Calculated properties

* w-GaN:Gd with Gd at 33.3% of cation sites, (0001) layer under equibiaxial strain of +1%, one Ga₃₂Gd₁₆N₄₈ special quasi-random cell, domain-wall-free polarity inversion through the h-BN-like layered structure: r²SCAN+rVV10 (remark: this method missed its lab check; real films switch at far lower fields) homogeneous-switching coercive field from the path's steepest slope, forward 28.0 MV/cm, Ec,int from the path's maximum slope, backward direction 28.5 MV/cm
* polar orthorhombic (Pca21) Hf0.5Zr0.5O2 with Lu on 6.25% of the cation sites and compensating vacancies on 1.56% of the O sites, (001) film at 0% biaxial strain, one quasi-random Hf15Zr15Lu2O63 cell, uniform polarization reversal with the polar and spacer layers swapping roles: DFT-LDA (remark: the same calculation in r2SCAN+rVV10 missed its lab check; real films switch at far lower fields) homogeneous-switching coercive field from the path's steepest slope, forward 10.3 MV/cm, Ec,int from the path's maximum slope, backward direction 9.0 MV/cm
* polar Pca2₁ phase of HfO₂ with 6.25 cat.% Al and 6.25 cat.% Nb, ε = 0% (biaxial), (001) film, Hf₂₈Al₂Nb₂O₆₄ SQS supercell, uniform P reversal, spacer and polar layers trading places: DFT-LDA (remark: the same calculation in r2SCAN+rVV10 missed its lab check; real films switch at far lower fields) homogeneous-switching coercive field from the path's steepest slope, forward 25.2 MV/cm, Ec,int from the path's maximum slope, backward direction 23.2 MV/cm
* polar Pca2₁ Hf₀.₅Zr₀.₅O₂ containing Mg on 6.25% of cation sites together with compensating O-site vacancies on 3.12% of O sites, ε = +2% (biaxial), (111) film, Hf₁₅Zr₁₅Mg₂O₆₂ SQS supercell, uniform P reversal, spacer and polar layers trading places: r2SCAN meta-GGA (remark: the same calculation in r2SCAN+rVV10 missed its lab check; real films switch at far lower fields) homogeneous-switching coercive field from the path's steepest slope, forward 12.2 MV/cm, Ec,int from the path's maximum slope, backward direction 6.2 MV/cm
* wz-AlN:Be,Sn with 4.17% Be and 4.17% Sn as percentages of all cation sites, stress-free, one Al₄₄Be₂Sn₂N₄₈ SQS, homogeneous ferroelectric reversal along the path through the layered-hexagonal nonpolar reference: DFT (PBEsol) (remark: the same calculation in r2SCAN+rVV10 missed its lab check; real films switch at far lower fields) homogeneous-switching coercive field from the path's steepest slope, forward 27.0 MV/cm, Ec,int from the path's maximum slope, backward direction 27.4 MV/cm
* polar Pca2₁ phase of HfO₂ with 3.12 cat.% Ca and 6.25 cat.% Nb, σ = 0, Hf₂₉Nb₂CaO₆₄ SQS (one configuration), homogeneous P reversal through P4_2/nmc: r²SCAN+rVV10 (remark: this method missed its lab check; real films switch at far lower fields) homogeneous-switching coercive field from the path's steepest slope, forward 16.5 MV/cm, Ec,int from the path's maximum slope, backward direction 16.5 MV/cm
* polar orthorhombic (Pca21) Hf0.25Zr0.75O2 with Sc on 12.5% of the cation sites and compensating vacancies on 3.12% of the O sites, stress-free, one quasi-random Zr21Hf7Sc4O62 cell, uniform polarization reversal through the tetragonal structure: r²SCAN+rVV10 (remark: this method missed its lab check; probably an upper bound; real films switch at far lower fields) homogeneous-switching coercive field from the path's steepest slope, forward 5.8 MV/cm, Ec,int from the path's maximum slope, backward direction 4.7 MV/cm
* polar Pca2₁ ZrO₂ containing Eu on 6.25% of cation sites together with compensating O-site vacancies on 1.56% of O sites, σ = 0, one Zr₃₀Eu₂O₆₃ SQS supercell, coherent polarization reversal with polar/spacer layer exchange: DFT (PBEsol) (remark: the same calculation in r2SCAN+rVV10 missed its lab check; real films switch at far lower fields) homogeneous-switching coercive field from the path's steepest slope, forward 4.8 MV/cm, Ec,int from the path's maximum slope, backward direction 4.8 MV/cm
* wz-AlN:Ca,Ti with 8.33% Ca and 8.33% Ti as percentages of all cation sites, (0001) layer under equibiaxial strain of 0%, one Al₄₀Ca₄Ti₄N₄₈ special quasi-random cell, domain-wall-free polarity inversion through the h-BN-like layered structure: r²SCAN+rVV10 (remark: this method missed its lab check; real films switch at far lower fields) homogeneous-switching coercive field from the path's steepest slope, forward 32.7 MV/cm, Ec,int from the path's maximum slope, backward direction 31.4 MV/cm
* wurtzite-type ZnO containing Ge at 2.08% of cation sites and charge-balancing cation vacancies at 2.08% of cation sites, stress-free, one Zn₄₆GeO₄₈ SQS, homogeneous ferroelectric reversal along the path through the layered-hexagonal nonpolar reference: r2SCAN meta-GGA (remark: the same calculation in r2SCAN+rVV10 missed its lab check; real films switch at far lower fields) homogeneous-switching coercive field from the path's steepest slope, forward 17.7 MV/cm, Ec,int from the path's maximum slope, backward direction 17.7 MV/cm
* polar orthorhombic (Pca21) Hf0.5Zr0.5O2 with uncompensated vacancies on 1.56% of the O sites, (111) film at -2% biaxial strain, one quasi-random Hf16Zr16O63 cell, uniform polarization reversal through the tetragonal structure: DFT-LDA (remark: the same calculation in r2SCAN+rVV10 missed its lab check; real films switch at far lower fields) homogeneous-switching coercive field from the path's steepest slope, forward 12.0 MV/cm, Ec,int from the path's maximum slope, backward direction 12.9 MV/cm
* polar orthorhombic (Pca21) HfO2 with Ba on 6.25% of the cation sites and W on 6.25% of the cation sites, stress-free, one quasi-random Hf28Ba2W2O64 cell, uniform polarization reversal through the tetragonal structure: r²SCAN+rVV10 (remark: this method missed its lab check; real films switch at far lower fields) homogeneous-switching coercive field from the path's steepest slope, forward 6.1 MV/cm, Ec,int from the path's maximum slope, backward direction 6.6 MV/cm
* polar orthorhombic (Pca21) ZrO2 with uncompensated vacancies on 1.56% of the O sites, (111) film at +2% biaxial strain, Zr32O63 cell, uniform polarization reversal with oxygen crossing the cation planes, through Pbcm: r²SCAN+rVV10 (remark: this method missed its lab check; real films switch at far lower fields) homogeneous-switching coercive field from the path's steepest slope, forward 14.1 MV/cm, Ec,int from the path's maximum slope, backward direction 14.3 MV/cm
* ZrO₂ (polar orthorhombic, No. 29) doped with V on 6.25% of cation sites and N on 3.12% of anion sites, σ = 0, one Zr₃₀V₂O₆₂N₂ SQS supercell, coherent polarization reversal with polar/spacer layer exchange: DFT (PBEsol) (remark: the same calculation in r2SCAN+rVV10 missed its lab check; real films switch at far lower fields) homogeneous-switching coercive field from the path's steepest slope, forward 8.4 MV/cm, Ec,int from the path's maximum slope, backward direction 4.5 MV/cm
* anion-doped polar o-HfO₂ with 1.56% of the anion sites occupied by C and 1.56% of the O sites vacant as charge compensation, polar–spacer layer exchange pathway, uniform ferroelectric switching in a Hf₃₂CO₆₂ supercell at zero stress: r2SCAN meta-GGA (remark: the same calculation in r2SCAN+rVV10 missed its lab check; another path to the same state is lower; real films switch at far lower fields) homogeneous-switching coercive field from the path's steepest slope, forward 12.3 MV/cm, Ec,int from the path's maximum slope, backward direction 12.0 MV/cm
* polar Pca2₁ HfO₂ containing Sr on 6.25% of cation sites together with compensating O-site vacancies on 3.12% of O sites, ε = 0% (biaxial), (001) film, Hf₃₀Sr₂O₆₂ SQS supercell, uniform P reversal, spacer and polar layers trading places: DFT-LDA (remark: the same calculation in r2SCAN+rVV10 missed its lab check; real films switch at far lower fields) homogeneous-switching coercive field from the path's steepest slope, forward 8.3 MV/cm, Ec,int from the path's maximum slope, backward direction 5.0 MV/cm
* w-AlN:Y with Y at 33.3% of cation sites, (0001) layer under equibiaxial strain of 0%, one Al₃₂Y₁₆N₄₈ special quasi-random cell, domain-wall-free polarity inversion through the h-BN-like layered structure: r²SCAN+rVV10 (remark: this method missed its lab check; real films switch at far lower fields) homogeneous-switching coercive field from the path's steepest slope, forward 30.3 MV/cm, Ec,int from the path's maximum slope, backward direction 30.7 MV/cm
* wurtzite Al0.67Sc0.33N with Zn on 2.08% of the cation sites and Ti on 2.08% of the cation sites, stress-free, one quasi-random Al30Sc16TiZnN48 cell, uniform polarization reversal through the layered hexagonal structure: DFT (PBEsol) (remark: the same calculation in r2SCAN+rVV10 missed its lab check; real films switch at far lower fields) homogeneous-switching coercive field from the path's steepest slope, forward 7.7 MV/cm, Ec,int from the path's maximum slope, backward direction 6.8 MV/cm
* polar Pca2₁ ZrO₂ containing Sc on 12.5% of cation sites together with compensating O-site vacancies on 3.12% of O sites, (001) epitaxial film, biaxial strain of +2%, alloy modelled by one Zr₂₈Sc₄O₆₂ SQS, spatially uniform switching by oxygen transit through the metal planes, via Pbcm: DFT-LDA (remark: the same calculation in r2SCAN+rVV10 missed its lab check; the polar phase is strongly distorted; real films switch at far lower fields) homogeneous-switching coercive field from the path's steepest slope, forward 16.8 MV/cm, Ec,int from the path's maximum slope, backward direction 16.5 MV/cm
* polar Pca2₁ phase of Hf₀.₅Zr₀.₅O₂ with 3.12 cat.% Mg and 6.25 cat.% Ta, σ = 0, Zr₁₅Hf₁₄Ta₂MgO₆₄ SQS (one configuration), homogeneous P reversal through P4_2/nmc: DFT-LDA (remark: the same calculation in r2SCAN+rVV10 missed its lab check; real films switch at far lower fields) homogeneous-switching coercive field from the path's steepest slope, forward 13.3 MV/cm, Ec,int from the path's maximum slope, backward direction 14.2 MV/cm
* polar orthorhombic (Pca21) ZrO2 with Be on 3.12% of the cation sites and compensating vacancies on 1.56% of the O sites, (001) film at -2% biaxial strain, one quasi-random Zr31BeO63 cell, uniform polarization reversal with oxygen crossing the cation planes, through Pbcm: DFT (PBEsol) (remark: the same calculation in r2SCAN+rVV10 missed its lab check; real films switch at far lower fields) homogeneous-switching coercive field from the path's steepest slope, forward 19.1 MV/cm, Ec,int from the path's maximum slope, backward direction 15.2 MV/cm
* polar Pca2₁ phase of ZrO₂ with 6.25 cat.% Al and 3.12 cat.% W, stress-free, single Zr₂₉Al₂WO₆₄ special quasirandom structure, collective polarization reversal through the Pbcm intermediate with oxygen crossing the cation planes: DFT (PBEsol) (remark: the same calculation in r2SCAN+rVV10 missed its lab check; real films switch at far lower fields) homogeneous-switching coercive field from the path's steepest slope, forward 13.0 MV/cm, Ec,int from the path's maximum slope, backward direction 14.0 MV/cm
* polar Pca2₁ Hf₀.₅Zr₀.₅O₂ containing Ca on 6.25% of cation sites together with compensating O-site vacancies on 3.12% of O sites, ε = 0% (biaxial), (111) film, Hf₁₅Zr₁₅Ca₂O₆₂ SQS supercell, uniform P reversal along the tetragonal-mediated path: DFT-LDA (remark: the same calculation in r2SCAN+rVV10 missed its lab check; the tetragonal structure is distorted; real films switch at far lower fields) homogeneous-switching coercive field from the path's steepest slope, forward 12.0 MV/cm, Ec,int from the path's maximum slope, backward direction 9.7 MV/cm
* polar orthorhombic (Pca21) HfO2 with Sn on 6.25% of the cation sites, (111) film at 0% biaxial strain, one quasi-random Hf30Sn2O64 cell, uniform polarization reversal with the polar and spacer layers swapping roles: r2SCAN meta-GGA (remark: the same calculation in r2SCAN+rVV10 missed its lab check; real films switch at far lower fields) homogeneous-switching coercive field from the path's steepest slope, forward 10.8 MV/cm, Ec,int from the path's maximum slope, backward direction 10.8 MV/cm